Formula & Space group & System & Functional & Remark & ΔE_sub [eV] \\
\hline
layered hexagonal AlN & - & Al-site Ge (Ge_Al), substituted fraction x = 1/16 & PBEsol & - & 5.0 \\
ordered Cd0.5Zn0.5Se & No. 156 & Se-site Te (Te_Se) (next to 3 Cd and 1 Zn), substituted fraction x = 1/16 & PBEsol & - & 0.7 \\
Al1 B1 Sb2 & No. 115 & B-site Si (Si_B), substituted fraction x = 1/8 & LDA & doubtful: it includes the strain energy of another functional's geometry & -0.3 \\
MoRuAl4 & Cmmm & In substituting for Al (next to 9 Al, 2 Mo and 3 Ru), 1 in 24 & RPBE & doubtful: it includes the strain energy of another functional's geometry & 1.4 \\
ordered Si0.5Ge0.5 & No. 24 & Si-site Sb (Sb_Si) (site 2 of 2), substituted fraction x = 1/16 & r²SCAN & - & 1.1 \\
Al1 Ni1 & No. 166 & Ni-site Mn (Mn_Ni), substituted fraction x = 1/16 & PBE & - & 0.7 \\
Ge1 N2 Zn1 & No. 160 & N-site C (C_N) (next to 3 Ge and 1 Zn), substituted fraction x = 1/14 & LDA & doubtful: it includes the strain energy of another functional's geometry & 1.9 \\
K1 Mg1 P1 & No. 67 & K-site Ba (Ba_K), -4.5% biaxial strain in the (110) plane (indexed on the ordered cell), 1 in 8 & PBEsol & - & 0.3 \\
Ag1 I1 O4 & No. 121 & I-site S (S_I), substituted fraction x = 1/4 & r²SCAN+rVV10 & doubtful: it includes the strain energy of another functional's geometry & -4.6 \\
MgCdS2 & R-3m & Ga substituting for Cd, 1 in 7 & MS2 & doubtful: it includes the strain energy of another functional's geometry & 0.9 \\
Au2In3Sb & R3m & Cd substituting for Au (next to 5 In and 3 Sb), 1 in 8 & PBE & doubtful: it includes the strain energy of another functional's geometry & 0.5 \\
rutile-type OsO2 & - & O-site P (P_O), substituted fraction x = 1/16 & MACE-MPA-0 (machine-learned potential) & - & 2.7 \\
ordered AlSb0.5As0.5 & No. 115 & As-site Te (Te_As), substituted fraction x = 1/8 & PBE & - & 1.0 \\
Pt1 Se4 Ta1 & No. 164 & Se-site P (P_Se) (next to 3 Pt), substituted fraction x = 1/16 & rev-vdW-DF2 & - & 0.6 \\
In1 P1 & No. 44 & P-site Se (Se_P), (110)-oriented, in-plane biaxial strain of -1.2%, 1 of 16 sites doped & LDA & doubtful: it includes the strain energy of another functional's geometry & 0.3 \\
Na1 Sb1 Zn1 & No. 129 & Zn-site Ag (Ag_Zn), substituted fraction x = 1/8 & PBEsol & - & 0.0 \\